| Formula | System | Method | Remark | Result |
|---|---|---|---|---|
| the reaction Ru(CH2CHCHCH)(PhEt)* → Ru(PhEt)* + CH2CHCHCH* on Ru(10-15) | PhEt: ethylbenzene | optB88-vdW//rev-vdW-DF2 | this method puts whole depositions too far uphill | ΔEr (each adsorbed species calculated separately) 0.04 eV |
| amorphous Al2O3 surface with an OH density of 7.2 nm⁻² | reaction O-H* + SiH3Me → O-SiH2Me* + H2 (SiH3Me = methylsilane), lateral cell area: 1.11 nm² | rev-vdW-DF2//r²SCAN+rVV10 | not checked against measurements; one patch of a glass that a learned potential made; the slab has a lower form | reaction energy including product desorption, relative to the separated reactants, with the surface annealed -0.71 eV |
| otherwise H-covered Si(110) | reaction SiCl2(g) → SiCl2* (addition to dangling bonds; the Si atom bridges the two sites) at two bonded surface atoms (bare Si and bare Si), 1.25 nm² cell | rev-vdW-DF2//r²SCAN+rVV10 | not checked against measurements | reaction energy relative to the separated reactants -1.97 eV |
| bare Mo(110) | reaction pyrrole → C4H4N* + H* (by C-H scission), 1.12 nm² cell | rev-vdW-DF2//r²SCAN+rVV10 | not checked against measurements | energy of the adsorbed products relative to the separated reactants -2.44 eV |
| the reaction Ir(Me-amd)* → Ir(CH3NC(CH3)NCH2)* + H* on Ir(111) | Me-amd: N,N'-dimethylacetamidinate | optB88-vdW//rev-vdW-DF2 | this method puts whole depositions too far uphill | ΔEr (each adsorbed species calculated separately) -0.13 eV |
| amorphous SiO2 with 4.1 OH per nm² | reaction PH2(tBu) → C4H10P* + H* (by P-H scission, with the H going to the surface's O, opening one of the surface's Si-O bonds; PH2(tBu) = (tert-butyl)phosphine), 1.45 nm² cell | optB88-vdW//r²SCAN+rVV10 | not checked against measurements; one patch of a glass that a learned potential made; the slab has a lower form | energy of the adsorbed products relative to the separated reactants 0.35 eV |
| GeO2 in the amorphous state | reaction Ge-O + HF → Ge-F + H-O of one molecule with one Ge-O bond, at one 1.76 Å bond picked as typical, with the attacked Ge bonded to O at 1.74, O at 1.76, O at 1.76 and O at 1.77 Å, and the leaving O to 2 Ge at an angle of 126° to the bond | r²SCAN+rVV10 | this method missed its lab check on reaction energies; a learned potential made the glass; the attacked bond doesn't fully break | E(product) − E(empty glass) − E(free molecule) -0.11 eV |
| bare (100) face of TiN | reaction RuCp2 → C10H9Ru* + H* (by C-H scission, on the surface's metal atoms; RuCp2 = bis(cyclopentadienyl)ruthenium) at a full inhibitor layer of trimethoxy(propyl)silane (bound by Si(nPr)(OMe)3 → SiC5H13O2* + CH3O*; 1.7 per nm²), less one molecule per cell,, lateral cell area: 1.78 nm² | optB88-vdW//r²SCAN+rVV10 | not checked against measurements; other bonds change too | energy of the adsorbed products relative to the separated reactants -0.16 eV |
| *SiF2CH3 → *SiFCH3 + *F on the Ni/Si-terminated NiSi(111) facet | - | r²SCAN+rVV10//rev-vdW-DF2 | not checked against measurements | ΔEr (each adsorbed species calculated separately) -0.39 eV |
| scission of surface-bound CHCH2CCCH into surface-bound CH2CCCH and CH on Rh(211) | - | optB88-vdW//rev-vdW-DF2 | not checked against measurements | ΔEr (each adsorbed species calculated separately) -0.49 eV |
| amorphous Si3N4 with 4.3 NH2 and 4.3 NH per nm² | reaction Mo(C6H6)2 → Mo(C6H6)* + C6H6 at a full inhibitor layer of acetic acid (bound by AcOH + NH2* → C2H3O2* + NH3; 4.3 per nm²), less one molecule per cell,, 1.16 nm² cell | rev-vdW-DF2//r²SCAN+rVV10 | not checked against measurements; a structure isn't fully relaxed; its edge-sharing tetrahedra may be unusually reactive; one patch of a glass that a learned potential made; the slab has a lower form | energy of the adsorbed products relative to the separated reactants 0.74 eV; ΔE_rxn (separated reactants → separated products) 1.14 eV |
| reaction CH2NCH* → CH2N* + CH* on Mo/Si-terminated tetragonal MoSi2(110) | - | RPBE//rev-vdW-DF2 | not checked against measurements | ΔEr (each adsorbed species calculated separately) -1.28 eV |
| CH3CHCH3* → CH3CHCH2* + H* on the Si-terminated C54-TiSi2(111) surface | - | rev-vdW-DF2 | not checked against measurements | ΔEr (each adsorbed species calculated separately) 0.40 eV |
| the reaction Si3H8* + F* → SiH3SiH2SiH2* + HF* on Si-terminated tetragonal WSi2(112) | - | RPBE//rev-vdW-DF2 | not checked against measurements | ΔEr (each adsorbed species calculated separately) 0.79 eV |
| clean tungsten (110) surface | reaction MoCl5 → MoCl4* + Cl* at a full inhibitor layer of butanethiol (bound by BuSH → C4H9* + S* + ½ H2; 2.7 per nm²), lateral cell area: 1.48 nm² | optB88-vdW//r²SCAN+rVV10 | not checked against measurements; the inhibitors move aside, over an unknown barrier | energy of the adsorbed products relative to the separated reactants -4.56 eV |
| Pt(111) with 0.9 Cl per nm² on its terrace | etch step *PtCl2 + *Cl → PtCl3(g) (the Pt is an adatom, and takes Cl from the terrace), 1.07 nm² cell | r²SCAN+rVV10 | not checked against measurements; its electronic state is in doubt | E_rxn to the adsorbed product state 0.12 eV |